DFT results

At the r²SCAN level, a Zn atom (bonded to 5 O at 1.98 to 2.20 Å) in amorphous In-Ga-Zn oxide (In:Ga:Zn = 2:1:3) (defect-free, quenched sample 4) (remark: such values missed their lab check; a learned potential made the glass) shows a ⁶⁷Zn quadrupolar coupling constant C_Q of -13.1 MHz and an EFG asymmetry parameter η of 0.89.